DFT results

ScCu4In3O8 (P2/m), S substituting for O (site 2 of 4), 1 in 16 by HSE06 (remark: doubtful: it includes the strain energy of another functional's geometry) → energy of substitution 2.9 eV
Al2S2Se (C2/m), two-dimensional crystal, number of layers: 2 by HSE06+D3 → computed direct gap E_g,dir 3.216 eV, hole effective mass (harmonic mean over directions) 0.403 m0
GeCu2O4 (C2/c), point defect Sn_Ge, 1 of 4 replaced by AM05 → total spin magnetic moment of the cell 0.000 μB, maximum site-projected spin moment 0.014 μB
In3PAsSb (Pm), neutral point defect P_As (site 2 of 2), 24-atom simulation cell by r2SCAN → average displacement of first-nearest-neighbor atoms away from the defect site -0.054 angstrom, maximum host-atom displacement 0.067 angstrom
1T-ZrTe2 (P-3m1), Mg substituting for Zr, 1 in 9 by HSE06 (remark: doubtful) → density of electronic states g(E) within roughly 0.4 eV on either side of the Fermi level 0.216 states/eV per atom
(100) Ta2WTiC4 surface (I-4m2), 8.8 Å thick film by HSE06 → work function 3.7 eV
Cs5HBr4 (Fmmm), point defect Se_Br (site 2 of 2), 1 of 12 replaced by PBEsol (remark: doubtful) → total spin magnetic moment of the cell 1 μB
BeCd2O3 (Cmc21), point defect Zn_Cd, 1 of 16 replaced by HSE06 → unit-cell edge length a 9.999 angstrom, unit-cell edge length b 5.720 angstrom, unit-cell edge length c 4.999 angstrom, average distance from the impurity site to the 4 nearest atoms 2.025 angstrom, ΔV/V (per-atom volumes) -1.187 %
Zr2PdSi2 (Immm) by r2SCAN → computed energy band gap 0.0 eV
Hf3TaSe8 (P-3m1) by r2SCAN+D3(BJ) → density of electronic states g(E) within roughly 0.4 eV on either side of the Fermi level 0.235 states/eV per atom
Cu3Au-type SnNi3 by OFR2 → density of electronic states g(E) within roughly 0.4 eV on either side of the Fermi level 0.808 states/eV per atom
La2Hf3O9 (I23), point defect In_Hf, 1 of 6 replaced by OFR2 (remark: doubtful: it includes the strain energy of another functional's geometry) → energy of substitution 7.8 eV
V4O3F5 (Imm2), point defect Zr_V (next to 3 F and 3 O), 1 of 12 replaced by r2SCAN+D3(BJ) → energy of substitution -1.9 eV
Mo2CrS2Se4 (P3m1) by r2SCAN+rVV10 (remark: doubtful: the moment doesn't fit the electron count, so bands are partly filled on this k-mesh) → total spin magnetic moment of the cell 8.125 μB, maximum site-projected spin moment 2.366 μB
Ge6SSeTe4 (P3m1), point defect P_S, 1 of 4 replaced by rVV10 → energy of substitution 1.3 eV
W4MnCr7Ge2Si2 (Fmm2) by HSEsol (remark: doubtful: it includes the strain energy of another functional's geometry) → energy of mixing ΔE_mix (reference states: W2Mn4GeSi and W2Cr4GeSi, both in space group P4/mmm) -37.90 meV/atom
(11-20) LaPt2Ga surface (P63/mmc), 10.9 Å thick film by r2SCAN → work function 3.7 eV
LaSc2Ni (P4/mmm) by PBEsol → Debye characteristic temperature from elastic data 278.9 K
RuWO5 (Pmma), (100) surface, 9.6 Å film by PBEsol → surface formation energy 1.0 J/m2
Mn2Fe5Co (P-6m2) by r2SCAN (remark: doubtful) → maximum site-projected spin moment 3.582 μB
Hf3Co (Cmcm) by HSE06 → density of electronic states g(E) within roughly 0.4 eV on either side of the Fermi level 0.873 states/eV per atom
TlBC4N4 (C2/c), neutral point defect Ar_i, 40-atom simulation cell by HSE06 → computed maximum bandgap in the neighbourhood of the Fermi energy 6.473 eV, computed energy of the lowest unoccupied state relative to the highest occupied state 6.473 eV
(110) Zr3PtN surface (Cmcm), 9.6 Å thick film by r2SCAN → surface formation energy 2.1 J/m2
ordered In0.25Ga0.75P0.75Sb0.25 (Pm), point defect Cd_In, 1 of 4 replaced by mBEEF → computed energy of the lowest unoccupied state relative to the highest occupied state 0.000 eV
(110) TaAu5 surface (P4/mmm), 8.2 Å thick film by HLE17 → work function 5.2 eV
TiNb7 (I4/mmm), point defect Zr_Nb (site 1 of 3), 1 of 28 replaced by PBEsol → energy of substitution 0.4 eV
YFeF6, point defect Co_Fe in a sheet, 16.7% Co-doped by HSE06 → computed maximum bandgap in the neighbourhood of the Fermi energy 4.018 eV, computed energy of the lowest unoccupied state relative to the highest occupied state 4.018 eV, total spin magnetic moment of the cell 29 μB, maximum site-projected spin moment 4.279 μB
(100) HfCo4As2 surface (P42/mnm), 7.0 Å thick film by r2SCAN (remark: doubtful) → surface formation energy 1.6 J/m2
Cs2K2ZnSb2 (R-3m) by LDA → formation enthalpy -0.5 eV atom⁻¹
NiCu (P63/mmc), neutral point defect v_Ni, 36-atom simulation cell by r2SCAN (remark: doubtful) → density of electronic states g(E) within roughly 0.4 eV on either side of the Fermi level 0.947 states/eV per atom, total spin magnetic moment of the cell 5.924 μB
In4Ga2PAs5 (Pmm2), neutral point defect v_As (site 5 of 5), 24-atom simulation cell by HSE06 (remark: doubtful) → total spin magnetic moment of the cell 0.000 μB, maximum site-projected spin moment 0.000 μB
Ba2AgGa4Ge3 (P-4m2), neutral point defect Ga_Ge (5-fold site), 30-atom simulation cell by optB88-vdW → density of electronic states g(E) within roughly 0.4 eV on either side of the Fermi level 0.353 states/eV per atom